Simulation summary

MgCd2Ga (space group Cmcm)
functional: PBEsol
remark: doubtful: the cell and its end members may not have kept one structure
ΔH$_{mix}$ relative to Mg$_3$Ga (Cmcm) and Cd$_3$Ga (Cmcm): -49.23 meV/atom